DFT results

Calculations on the aqueous cleavage of the Si-O bond of SiF2-O in the ring SiF2O(SiH2O)4 (a cluster model of SiO2) by HF (microsolvated by 3 extra waters, 1 mol/L etchant, associative route) with B3LYP-D4/C-PCM (remark: this method missed its lab check) yield a Gibbs energy rise at 25 °C (between the two points that set ωB97M-V's barrier) of 55.2 kJ/mol.
Calculations on CHCCH* on N/Ti-terminated TiN(100) with optB88-vdW//rev-vdW-DF2 (remark: the same calculation in rev-vdW-DF2 missed its lab check) yield a formation energy (against CH4(g) and H2(g)) of 4.99 eV.
With r2SCAN, we obtain for F-doped Σ9 (114)[1-10] symmetric tilt grain boundary of fcc Rh (solute on the roomiest Rh site, 1.23 nm² of boundary per solute atom) (remark: this method missed its lab check) a segregation energy from a substitutional site in bulk Rh (negative if bound) of -0.72 eV.
Calculations on atomic H adsorbed on Al/Ni-terminated NiAl(110) precovered with 6.4 CN per nm² (in-plane cell area 0.94 nm²) with RPBE//rev-vdW-DF2 (remark: the same calculation in rev-vdW-DF2 missed its lab check on clean surfaces) yield a formation energy (against H2(g)) of 0.15 eV and a change in adsorption energy from the clean surface (positive if weaker) of 0.33 eV.
Calculations on the band of the umbrella of CH3 bonded to C (one mode per cell) at the reacting site after the step O-H* + Si(nPr)Cl3 → O-Si(nPr)Cl2* + HCl on (101) surface of α-cristobalite SiO2 with 4.9 Q³ silanols/nm² (in-plane cell area of 1.6 nm²) with PBEsol (remark: not checked against measurements; the product may have lower forms; rough, from few k-points) yield an infrared intensity (per cell, summed over both in-plane directions) of 1.5 km/mol.
With HSE06, we obtain for an H2O impurity (one molecule, intact or as two OH) in underdense amorphous InGaZnO4 (5.24 g/cm³) (at a site beside a void where it rests at charge 0 as two hydroxyls, with O bonded to Zn at 1.99 Å, Zn at 2.04 Å, In at 2.25 Å, and O bonded to Zn at 2.02 Å, In at 2.18 Å, Fermi level at the conduction band minimum, against water vapour) (remark: a learned potential made the glass; not checked against measurements, and a related check on crystals missed; without dispersion; one site in one model) a formation energy (charge 0) of -0.90 eV.
Calculations on vacancy-assisted diffusion of substitutional P on Si sites in MnP-type nickel monosilicide in Pnma, #62 (path: the lowest for long-range travel) with PBEsol (remark: a rival form or path lies close; not checked against measurements) yield a migration volume (positive if pressure raises the barrier) of 5.3 Å³, a slope of the migration barrier with tensile biaxial strain in the (001) plane of -80 meV/% and a slope of the migration barrier with tensile strain under uniaxial stress along [100] of -57 meV/%.
Calculations on gaseous SiMe2(OSiMe3)2 (name: octamethyltrisiloxane) with binary-encounter-Bethe (BEB) theory on Hartree-Fock orbitals with an ωB97M-V threshold yield a peak total electron-impact ionization cross section of 33.7 Å².
Calculations on a C atom (bonded to H, 2 C and Hf; one of 10 alike) of intact adsorbed HfCp2Me2 on O-precovered Ru(0001) (0.25 ML, hcp sites, 2×2) (θ = 0.99 nm⁻²) with RPBE ΔSCF on r2SCAN+rVV10 geometries (remark: its lab check passed, but had no case like this; at best metastable, as a reacted form is lower; the hole is probably overscreened in this small cell) yield a core-level C 1s binding energy (from the Fermi level, calibrated to one measured line) of 285.29 eV.
With r2SCAN+rVV10, we obtain for wurtzite-structure ZnO with 8.33% of its cation sites occupied by Ca ((0001)-oriented film at +2% biaxial strain, single Zn44Ca4O48 special quasirandom structure) (remark: not checked against measurements) a lattice constant a of 3.337 Å and a lattice constant c of 5.074 Å.
With harmonic transition-state theory on optB88-vdW//rev-vdW-DF2, we obtain for the reaction MoH2Cp2* + O* → MoH2(cyclo[CCHCHCHCH])(Cp)* + OH* on Mo(111) (remark: the same calculation in rev-vdW-DF2 missed its lab check on barriers) a log10 of the forward rate constant in s⁻¹ (200 °C, per site at unit coverages) of 6.0, a log10 of the forward rate constant in s⁻¹ (300 °C, per site at unit coverages) of 7.2, a log10 of the forward rate constant in s⁻¹ (400 °C, per site at unit coverages) of 8.1 and a log10 of the backward rate constant in s⁻¹ (300 °C, per site at unit coverages) of -4.4.
With r2SCAN, we obtain for orthorhombic NbRh in Pmma, #51 (lattice constants b < c < a) a lattice constant a of 13.683 Å, a lattice constant b of 2.844 Å and a lattice constant c of 4.826 Å.